crystal  symmetry  theory  shear modulus μ [GPa]  E [GPa]
Mg4Te3Se  I-42m  r²SCAN+rVV10  14  38
potassium hexabromohafnate (K2HfBr6)  P2_1/c  r²SCAN+rVV10  6  16